Computed values

MACE-MPA-0 (machine-learned potential) gives the (100) As2 Mn1 Y1 surface [P4/nmm, No. 129] (t<sub>film</sub> = 5.8 Å) a surface energy per unit area of 1.13 J/m². DFT (PBEsol) predicts that the (10-10) C14 HfAl<sub>2</sub> surface (t<sub>film</sub> = 9.0 Å) has a surface energy per unit area of 1.86 J/m². PET-MAD-S 1.6 (machine-learned potential) gives the (11-20) Hg1 Se1 Te1 Zn1 surface [R3m, No. 160] (t<sub>film</sub> = 4.3 Å) a surface energy per unit area of 0.23 J/m². PBE+D3(BJ) gives the (100) Cd3 Se1 Te2 surface [I-4m2, No. 119] (t<sub>film</sub> = 9.0 Å) (remark: doubtful: it includes the strain energy of another functional's geometry) a surface energy per unit area of 0.38 J/m². PET-MAD-S 1.6 (machine-learned potential) predicts that the (100) face of cuprostibite (Cu<sub>2</sub>Sb) (t<sub>film</sub> = 4.0 Å) has a surface energy per unit area of 0.72 J/m². DFT (PBEsol) gives the (11-20) Cd3 S2 Se2 Zn1 surface [R3m, No. 160] (t<sub>film</sub> = 8.2 Å) a surface energy per unit area of 0.30 J/m². RPBE predicts that the (110) Au2 Ba1 Mn1 surface [P4/mmm, No. 123] (t<sub>film</sub> = 9.7 Å) (remark: doubtful: it includes the strain energy of another functional's geometry) has a surface energy per unit area of 0.15 J/m². MEAM (force field) gives the (10-10) surface of L11 NiCu [R-3m] (5.0 Å film) a surface energy per unit area of 1.59 J/m². DFT (PBEsol) predicts that the (001) Mo2 Si10 W3 surface [Fmmm, No. 69] (t<sub>film</sub> = 11.3 Å) has a surface energy per unit area of 2.41 J/m². DFT (PBE) predicts that the (010) Ge4 Nb1 Ti1 surface [Amm2, No. 38] (t<sub>film</sub> = 5.6 Å) has a surface energy per unit area of 1.44 J/m². DFT (PBE) gives the (010) Pt3 Sc2 Si2 surface [Pbam, No. 55] (t<sub>film</sub> = 4.3 Å) (remark: doubtful: it includes the strain energy of another functional's geometry) a surface energy per unit area of 1.86 J/m². SevenNet-l3i5+D3(BJ) (machine-learned potential) gives the (11-20) Ga1 In1 O4 Zn1 surface [R3m, No. 160] (t<sub>film</sub> = 6.6 Å) a surface energy per unit area of 1.22 J/m². PET-MAD-S 1.6 (machine-learned potential) gives the (11-20) Cd3 S1 Se2 surface [P-3m1, No. 164] (t<sub>film</sub> = 7.9 Å) a surface energy per unit area of 0.57 J/m². r2SCAN meta-GGA predicts that the (001) Mo surface (t<sub>film</sub> = 6.3 Å) has a surface energy per unit area of 3.44 J/m². When Mo (Im-3m) is measured, the mean surface energy is 1.96 J/m² (at melting point). DFT (PBEsol) gives the (100) As2 Cs1 Zr2 surface [I4/mmm, No. 139] (t<sub>film</sub> = 9.1 Å) a surface energy per unit area of 0.97 J/m². MACE-MPA-0 (machine-learned potential) gives the (010) Ni1 Si1 surface [Pmmn, No. 59] (t<sub>film</sub> = 6.5 Å) (remark: doubtful) a surface energy per unit area of 1.67 J/m². optB86b-vdW predicts that the (001) face of testibiopalladite (PdSbTe) (t<sub>film</sub> = 13.3 Å) (remark: doubtful: it includes the strain energy of another functional's geometry) has a surface energy per unit area of 0.67 J/m². DFT (PBE) gives the (11-20) surface of TiNiSi4 [R-3m] (5.5 Å film) a surface energy per unit area of 1.46 J/m². r2SCAN meta-GGA predicts that the (110) Ge1 Si1 W1 surface [I4mm, No. 107] (t<sub>film</sub> = 13.9 Å) (remark: doubtful: it includes the strain energy of another functional's geometry) has a surface energy per unit area of 2.14 J/m². DFT (PBEsol) gives the (11-20) surface of ThAl2 [P6/mmm] (6.6 Å film) a surface energy per unit area of 1.60 J/m². RPBE predicts that the (11-20) Ge1 Mg1 N2 surface [P3m1, No. 156] (t<sub>film</sub> = 4.8 Å) (remark: doubtful: it includes the strain energy of another functional's geometry) has a surface energy per unit area of 1.14 J/m². PET-MAD-S 1.6 (machine-learned potential) gives the (110) surface of chalcopyrite MgSiN2 [I-42d] (9.8 Å film) a surface energy per unit area of 2.20 J/m². MACE-MPA-0 (machine-learned potential) gives the (11-20) surface of Pt2NiCuAl5 [P3m1] (6.1 Å film) a surface energy per unit area of 1.06 J/m². PET-MAD-S 1.6 (machine-learned potential) predicts that the (001) Hf1 N5 Ti4 surface [Immm, No. 71] (t<sub>film</sub> = 15.1 Å) has a surface energy per unit area of 3.03 J/m².